LDA on r²SCAN+rVV10 geometries gives a vacuum-separated HfO₂ (100) slab containing 6 cation planes and constructed from the antipolar orthorhombic structure (space group Pbca) (clean surfaces, biaxial strain ε = +1.5%, indices of the 10.0 × 5.2 × 5.0 Å bulk cell) (remark: not checked against measurements) a parent-crystal energy at the film's strain, referenced to the bulk monoclinic P21/c phase at zero strain of 68.6 meV per cation.
HSE06 on r²SCAN+rVV10 geometries gives a freestanding ZrO₂ membrane with (001) faces and 6 cation layers, derived from the polar oIII polymorph (Pca2_1) (c as the polar axis, biaxial strain of +1.5%, no adsorbates, positive and negative faces defined by the unrelaxed slab's polarization) (remark: not checked against measurements) a parent-crystal energy at the film's strain, referenced to the bulk monoclinic P21/c phase at zero strain of 86.6 meV per cation.
r²SCAN+rVV10 gives a free-standing (111) film of 5 cation layers cut from polar orthorhombic (Pca21) Hf0.5Zr0.5O2 (polar axis c, Hf and Zr in alternate planes, at +3% biaxial strain, bare) (remark: not checked against measurements) a parent-crystal energy at the film's strain, referenced to the bulk monoclinic P21/c phase at zero strain of 100.4 meV per cation and an electron potential energy in vacuum outside the positive polar surface minus that outside the negative one of -0.53 eV.